We ran DFT-r2SCAN on Ti at the Σ19 (331)[1-10] symmetric tilt grain boundary in fcc Al (1.15 solute atoms per nm²) (remark: this method missed its lab check) and found that its strongest-binding-site segregation energy, relative to the most stable site in bulk Al (negative if bound) is -0.08 eV.